r2SCAN run on Hf4Co7Ge6 (Im-3m) finished: density of states within about 0.4 eV of the Fermi energy = 0.488 states/eV per atom
TASK run on TaVMoC2 (R3m), neutral vacant molybdenum site, simulation box of 35 atoms finished: density of states within about 0.4 eV of the Fermi energy = 0.479 states/eV per atom